## Zn on Hf's site in amorphous Hf41Si11N48, mean over sites
r2SCAN results
remark: not checked against measurements; a learned potential made the glass; only 2 sites gave a value; sites were chosen for an easy hop of the host's atom
barrier to jump into a neighbouring Hf vacancy: 0.23 eV

## interstitial hydrogen in amorphous indium magnesium oxide (In:Mg = 5:1), q = -1, O–H group with O–In = 2.17, 2.43, 2.44 Å and H···O = 2.09 Å to the next O
r2SCAN results
remark: a learned potential made the glass; this method's wavenumbers just missed their lab check
harmonic O–H stretch wavenumber: 3651 1/cm
O-H bond length: 0.969 Å
Bader atomic charge of H: 0.56 e

## amorphous InGaZnO4 with 6.9 OH per nm², reaction O-H* + Zr(NEtMe)4 → O-Zr(NEtMe)3* + HNEtMe (first ligand exchange), 1.16 nm² cell
r²SCAN+rVV10 results
remark: this method missed its lab check on barriers; no saddle was found; one patch of a glass that a learned potential made; the barrier from the intact adsorbed state is unknown; the path is probably at a poor site
forward barrier relative to the initial state of the path: 0.00 eV
overall barrier for reaction and desorption, taken as the largest uphill energy difference from any earlier to any later state: 0.21 eV

## unmodified cobalt (0001), ordered monolayer of the thiol C11H22S (R-SH → RS* + ½ H2, R = undec-10-enyl), 4.76 molecules/nm², 1 per cell
rev-vdW-DF2 results
remark: this kind of calculation missed its lab check; such changes were mostly too negative
work function change upon coating: -1.49 eV

## TiAlN2 (I41/amd), Be diffusion via vacancies, ordered compound, not a random alloy, X_N–V_N pair (X = migrating atom)
PBEsol on r²SCAN geometries results
remark: the same calculation in r2SCAN missed its lab check; diffusion in real samples may be far faster
E_a for diffusion, equilibrium c_v, vs. N2: 5.40 eV

## amorphous In-Ga-Zn oxide (In:Ga:Zn = 1:1:4), hydroxyl's O at an O vacancy holding two H (charge +2)
r²SCAN ΔSCF results
remark: a learned potential made the glass; some sites aren't minima in HSE06
1σ spread of the O 1s core-level binding-energy shift over 6 sites: 0.46 eV

## atomic hydrogen (one atom) on freestanding 1L 1H-MoS2 with one vacancy in the top S sublayer, from-below landing configuration
rev-vdW-DF2 on r²SCAN+rVV10 geometries results
magnetic moment from the integrated net spin density: 1 μB

## CNH2* → NH2* + C* on the Si-terminated (210) facet of HfSi in the b < c < a axis setting
harmonic transition-state theory on RPBE//rev-vdW-DF2 results
remark: the surface itself rearranges
log10(k_rev/s⁻¹) at 300 °C, per site at unit coverages: 4.0

## In-Ga-Zn oxide (amorphous, 2:1:3 metal atomic ratio), In atom (bonded to 6 O; 3.57 Å from the defect) at interstitial H (charge -1; as a hydroxyl; nearest metals Zn at 2.5 Å, Zn at 2.6 Å, In at 2.8 Å, Ga at 3.0 Å and In at 3.2 Å)
r2SCAN results
remark: not checked against measurements; a learned potential made the glass; it may ionize in a larger cell; metals trap two of the electrons, and in HSE06 such forms are almost never as stable as charge +1; includes a lasting rearrangement of the glass; without the cell's charged background, about 0.2 eV higher per unit of positive charge; with the core hole its sign may differ
ΔE_B(In 1s, initial state) with respect to the pristine-film In average: 0.08 eV
initial-state In 1s core-level shift (CLS) from the same atom's binding energy in the pristine structure: 0.35 eV

## amorphous In-Zn-O with In:Zn = 1:1, O atom (bonded to 3 In and 1 Zn; 3.89 Å from the defect) at an O vacancy holding one H (charge +1; as H on metal; the missing O was bonded to 1 In and 3 Zn; nearest metals Zn at 2.0 Å, In at 2.2 Å, Zn at 2.3 Å, In at 3.0 Å and Zn at 3.1 Å)
LAK on r²SCAN geometries results
remark: such values missed their lab check; a learned potential made the glass; includes a lasting rearrangement of the glass
¹⁷O C_Q: -2.69 MHz

## the reaction ZrCpCl3* + AlH3* → ZrCpCl2* + AlH3Cl* on Al-terminated D023-ZrAl3(110)
optB88-vdW//rev-vdW-DF2 results
remark: this method puts whole depositions too far uphill
energy of reaction with all species adsorbed separately: -0.11 eV

## atomic N adsorbed on Mo(110) precovered with 1.8 CH2CHCHCH2 per nm², 1.12 nm² cell
RPBE//rev-vdW-DF2 results
remark: the same calculation in rev-vdW-DF2 missed its lab check on clean surfaces; the layer has a lower arrangement that the search missed
formation energy (reference species: NH3(g), H2(g)): -0.68 eV
change in E_ads with respect to the pristine surface (positive = less strongly bound): -0.10 eV

## 2H-WSe2 (P63/mmc), Mo on W's site next to P on Se's site, 2H polytype, at the measured lattice, charge -1, Cs symmetry, atom: the defect's P, with 2 W and 1 Mo as neighbours
r2SCAN results
on-site IFC along the stiffest principal axis (rest of the lattice fixed): 15.0 eV/Å²
on-site IFC (intermediate axis, other atoms fixed): 12.2 eV/Å²
on-site force constant along the softest direction (all other atoms fixed): 11.2 eV/Å²

## hydroxylated (-111) surface of monoclinic ZrO2 with 4.5 bridging OH groups per nm², surface Zr atom (bonded to 6 O, and to N of the adsorbate; 1.3 Å below the adsorbate-free surface's top heavy atom) beside intact adsorbed (3-aminopropyl)triethoxysilane, 0.75 nm⁻² coverage
HSE06 ΔSCF on r²SCAN+rVV10 geometries results
remark: its lab check passed, but had no case like this; its calibration, in a metal, may not carry over; a bond of the surface opens; less sure for a transition metal in a compound
Zr 3d5/2 binding energy (referenced to the vacuum level of the adsorbate-free surface, calibrated to one measured line): 186.31 eV

## glassy Ga2O3, O atom (bonded to 3 Ga; 3.80 Å from the defect) at an O vacancy (charge +2; the missing O was bonded to 4 Ga; nearest metals Ga at 2.0 Å, Ga at 2.1 Å, Ga at 2.5 Å, Ga at 2.7 Å and Ga at 3.1 Å)
r2SCAN results
remark: not checked against measurements; a learned potential made the glass; without the cell's charged background, about 0.2 eV higher per unit of positive charge; with the core hole its sign may differ
ΔE_B(O 1s, initial state) with respect to the pristine-film O average: 0.38 eV
initial-state O 1s core-level shift (CLS) from the same atom's binding energy in the pristine structure: 0.36 eV

## amorphous In-Ga-Zn oxide (In:Ga:Zn = 3:1:1), O atom (bonded to 4 In; to 3 In without the defect; 3.95 Å from the defect) at interstitial H (charge -1; as a hydroxyl; nearest metals In at 2.4 Å, In at 2.7 Å, In at 2.7 Å, In at 3.0 Å and Ga at 3.2 Å)
HSE06 on r²SCAN geometries results
remark: such values missed their lab check; a learned potential made the glass; the structure isn't a minimum in HSE06; it may ionize in a larger cell; metals trap two of the electrons, and in HSE06 such forms are almost never as stable as charge +1; the sign means little, as η is near 1
¹⁷O C_Q: 3.27 MHz

## gaseous RhMeF, name: fluoro(methyl)rhodium
binary-encounter-Bethe (BEB) theory on G0W0 levels//ωB97X-D3(BJ) results
remark: not checked against measurements
electron-impact total ionization cross section (TICS) at 70 eV: 11.2 Å²
electron-impact total ionization cross section (TICS) at 100 eV: 11.1 Å²
electron-impact total ionization cross section (TICS) at 200 eV: 9.28 Å²
electron-impact total ionization cross section (TICS) at 500 eV: 5.71 Å²
electron-impact total ionization cross section (TICS) at 1000 eV: 3.53 Å²

## an extra Sb atom in amorphous sp²-bonded BN, Fermi level at mid-gap
HSE06 on r²SCAN geometries results
remark: not checked against measurements; the glass is a bond-switching model; the guest binds to a flaw of the glass in some cells
charge state with the lowest formation energy: 0.00 e

## MgO (Fm-3m), B on Mg's site next to F on O's site, charge +1, spin 1/2, about Cs symmetry, nucleus: B with 3 O at 1.51 to 1.53 Å and 3 Mg at 2.53 to 2.54 Å, part of the defect and with the most spin
PBEsol on HSE06 geometries results
a_iso(¹¹B): 519 MHz
¹¹B anisotropic hyperfine constant b (A∥ = a + 2b): 30.6 MHz
nuclear quadrupole coupling constant of ¹¹B: -0.73 MHz
spin density integrated over the atom's Voronoi cell: 0.550 electrons

## 3-atom Re cluster on the bare GaAs(110) surface, lowest total energy among the structures sampled, no cluster-surface reaction
r²SCAN+rVV10 results
remark: this method missed its lab check; may include a change of the surface itself; an atom lies within the surface; a much lower form may have been missed; rests on an intact structure that is metastable against reacting with the surface; the flat form isn't level
island binding energy per atom with respect to well-separated adatoms (> 0 if bound): 1.25 eV
energy required to detach a single atom from the cluster onto the bare surface as an isolated adatom: 2.40 eV
ΔE per atom relative to bulk metal: 2.89 eV
average binding energy per atom of the supported cluster, free-atom reference (positive = bound): 5.07 eV

## In-Ga-Zn oxide (amorphous, 1:4:1 metal atomic ratio), Ga atom (bonded to 5 O; 2.83 Å from the defect) at interstitial H (charge -1; as a hydroxyl; nearest metals Zn at 2.4 Å, Ga at 2.4 Å, Ga at 2.4 Å, Ga at 2.5 Å and Ga at 2.7 Å)
HSE06 on r²SCAN geometries results
remark: such values missed their lab check; a learned potential made the glass; metals trap two of the electrons, and in HSE06 such forms are almost never as stable as charge +1; includes a lasting rearrangement of the glass
⁷¹Ga quadrupole coupling C_Q (eQV_zz/h): 12.5 MHz

## 16-formula-unit rock-salt MgO supercell with 4 B_Mg and 2 V_Mg, lowest-energy config. found, stress = 0, SG Cm, pseudocubic a ≤ b ≤ c
LDA results
remark: the same calculation in PBEsol on the r2SCAN+rVV10 structure missed its lab check; the rock-salt cell is partly reconstructed
ε_∞ along a: 2.82
optical dielectric constant along the b axis: 2.82
electronic (ion-clamped) permittivity along c: 2.85

## Si-site Cu at the commensurate tetragonal MoSi2(110)/TiN(111) heterointerface, N-terminated on the TiN side, 1 solute per 0.71 nm², 4:9 surface unit cell match, twist angle 0.1°, TiN strain 0.9% and 0.6%
PBEsol results
remark: not checked against measurements; an idealized interface, with no sites tried inside the TiN; the solute relaxes over 1 Å off that site
minimum segregation energy over all sites, relative to a substitutional site in bulk MoSi2 (negative if bound): -0.08 eV

## Eu-doped antipolar orthorhombic Pbca Hf0.5Zr0.5O2 with 6.25% Eu on the cation sites and 1.56% charge-compensating O vacancies on the O sites, zero external stress, random alloy modelled by one Hf15Zr15Eu2O63 SQS
HSE06 on r²SCAN+rVV10 geometries results
remark: not checked against measurements; 4f levels left out
calculated energy band gap (counting any defect levels): 5.03 eV